Calculated properties

## single N-for-O substitution in a low-density model of amorphous InGaZnO4 at 4.75 g/cm³
DD-PBE0 results
remark: a learned potential made the glass; not checked against measurements, and a related check on crystals missed; a single hole may be bound too weakly
standard deviation over sites of the effective correlation energy U: 0.67 eV

## single N-for-O substitution in an amorphous oxide with cation composition In:Ga:Zn = 2:1:1
HSE06 (relaxed in HSE06) results
remark: a learned potential made the glass; not checked against measurements, and a related check on crystals missed
standard deviation over sites of the effective correlation energy U: 0.59 eV